Calculated properties

zinc-blende ZnS(110) with one H2S per top-layer Zn, one third dissociated to SH + H, surface S atom (bonded to 3 Zn; accepting an H bond from O; 2.0 Å below the adsorbate-free surface's top heavy atom) beside reacted atomic O (turned into OH (with H from the slab, on S)), coverage 0.82 per nm²
functional: r2SCAN+rVV10
remark: the surface is metastable, as it has a lower form; other products may be lower
minimum S–Zn bond length: 2.30 Å
d_max(S–Zn): 2.33 Å
r(H···A) as hydrogen-bond acceptor from O–H: 1.98 Å

Al on Ga's site near the interface of amorphous Al2O3 on amorphous InGa3Zn2O8, 1.1 Å into the amorphous InGa3Zn2O8 from interface 1, at a site bonded to 4 O, Fermi level at the VBM of amorphous InGa3Zn2O8, against fcc Al and α-Ga
functional: DFT-r2SCAN
remark: one site in one model; includes a wider rearrangement of the stack; not converged with the cell's size; not checked against measurements
ΔHf (q = 0): -2.91 eV

Mo(acac)3* → Mo(acac)2* + acac* on H-precovered Mo(110) (9.1 H/nm²), 1.75 nm² cell, acac: acetylacetonate
functional: r2SCAN+rVV10//rev-vdW-DF2
remark: the same calculation in rev-vdW-DF2 missed its lab check on clean surfaces' barriers
ETS − EIS, with the adsorbed reactant as initial state: 0.49 eV
transition-state energy relative to the gas-phase reactant: -5.21 eV

RuTi (Pm-3m, cubic), Mn at the Ti position (MnTi)
functional: optB86b-vdW on r2SCAN geometries
remark: not checked against measurements; may not be converged with the cell's size
defect formation energy of dissolved Mn, chemical potentials fixed by bulk Mn and bulk Ti: 1.57 eV

beta-Si3N4 (P63/m), Si on N's site next to Ti on Si's site, charge 0, spin 1/2, on the N site with 3 Si at a mean 1.73 Å, about Cs symmetry, nucleus: Si with 3 N at 1.85 to 1.99 Å, part of the defect, 2.64 Å from the atom with the most spin
functional: DD-PBE0 on HSE06 geometries
net spin within the atom's Voronoi cell: 0.011 electrons

ZnO:I (P6₃mc) with [I] = 5.9×10²⁰ cm⁻³ (1.39% of O sites), periodic array of neutral dopants, at the undoped r2SCAN lattice, no spin-orbit coupling
functional: LAK on r2SCAN geometries
remark: the same calculation in HSE06 missed its lab check
calculated ΔEg on doping (host-like band edges): 0.022 eV

4H-silicon carbide (P63mc, hexagonal), defect pair of Mg at the Si position and O in an interstitial position (Mg_Si–O_i), 4H polytype, charge +1, spin 1/2, on the quasi-cubic site of Si, about C1 symmetry, nucleus: Si with 4 C at 1.86 to 1.88 Å, 1.86 Å from the atom with the most spin, the lower in isotropic coupling's size of 2 such
functional: r2SCAN on HSE06 geometries
remark: the isotropic part lacks core polarization
²⁹Si a_iso: 26.0 MHz
²⁹Si anisotropic HFCC A_aniso (A∥ = A_iso + 2A_aniso): 0.70 MHz

gaseous La(SiMe3)Cl2, name: dichloro(trimethylsilyl)lanthanum
functional: binary-encounter-Bethe (BEB) theory on G0W0 levels//ωB97X-D3(BJ)
remark: not checked against measurements
maximum total electron ionization cross section σ_max: 26.5 Å²
electron ionization (EI) cross-section peak energy: 65 eV